Computed values

tetragonal Zr₂Ni(110)/rhombohedral Fe₂O₃(101̄1); r2SCAN+rVV10 with HSE06 band edges (remark: this method failed a lab check: a barrier's change between two metals on one substrate); electron Schottky barrier: 1.04 eV; hole Schottky barrier: 2.41 eV
rhombohedral RbLuSe₂(101̄4) deposited on tetragonal BaTiO₃(210); r2SCAN+rVV10; interface separation energy: 1.44 J m⁻²; shortest interatomic distance across the interface: 2.21 Å; dipole-induced potential shift at the interface: 0.215 eV
rhombohedral SrCN₂(011̄2) deposited on rhombohedral BaTiO₃(112̄0); r2SCAN+rVV10; interface separation energy: 1.35 J m⁻²; shortest interatomic distance across the interface: 2.27 Å; dipole-induced potential shift at the interface: -1.21 eV
hexagonal C(0001) deposited on cubic CdTe(110); r2SCAN+rVV10; shortest interatomic distance across the interface: 3.63 Å; dipole-induced potential shift at the interface: -0.202 eV
R-3m Bi4Se3(0001) on Pm-3m Cu3Au(110); r2SCAN+rVV10; interface separation energy: 1.20 J m⁻²; shortest interatomic distance across the interface: 2.79 Å; contact potential: -0.395 eV
P21/m ZrS3(001) on R-3m Bi2Te2S(0001), fit 2; r2SCAN+rVV10 with HSE06 band edges; VBM of ZrS₃ relative to Bi₂Te₂S: -1.31 eV; CBM of ZrS₃ relative to Bi₂Te₂S: 0.423 eV
Fm-3m Na2S(110) on F-43m InSb(110); r2SCAN+rVV10 with HSE06 band edges; VBM of Na₂S relative to InSb: -2.56 eV; CBM of Na₂S relative to InSb: 0.940 eV
orthorhombic LaAsTe(101)/cubic InP(100) junction; r2SCAN+rVV10 with HSE06 band edges; VBM of LaAsTe relative to InP: 0.397 eV; CBM of LaAsTe relative to InP: -0.530 eV
ScZr₃Sb₂ (scandium zirconium antimonide) (I4mm); r2SCAN; shear modulus: 41 GPa; Young's modulus: 109 GPa
intermetallic TiAl₂ (Pnma); r2SCAN; magnetization M: 0.00 Bohr magnetons per atom
bct In(110) deposited on tetragonal Hf₃Si₂(110), fit 4; r2SCAN+rVV10; interface separation energy: 2.85 J m⁻²; shortest interatomic distance across the interface: 2.91 Å; contact potential: -0.0554 eV
CuAu-I-type MnPt(110) deposited on C49 ZrSi₂(021); r2SCAN+rVV10; interface separation energy: 3.36 J m⁻²; shortest interatomic distance across the interface: 2.31 Å; contact potential: -0.409 eV
HfₓSi₁₋ₓO₂ (x = 0.6)–GaN interface; r2SCAN (remark: a learned potential made the glass); mass density of the insulator: 5.67 g cm⁻³; electronic contribution to the insulator's dielectric constant: 3.05
Al3Sc(111) on Ta2C(01−11) (anti-CdI2 structure); r2SCAN+rVV10; work of interfacial separation per unit area: 3.11 J m⁻²; work of adhesion (capped at twice the metal surface energy): 3.00 J m⁻²; Young contact angle θ_Y: 0 °; interfacial distance: 2.22 Å
monoclinic MoTe₂(001) deposited on cubic VH₂(110); r2SCAN+rVV10; interface separation energy: 1.18 J m⁻²; shortest interatomic distance across the interface: 2.64 Å; contact potential: 0.755 eV
Cu₂SnTe₃ (copper tin telluride) (Imm2); r2SCAN+rVV10; bulk elastic modulus: 54 GPa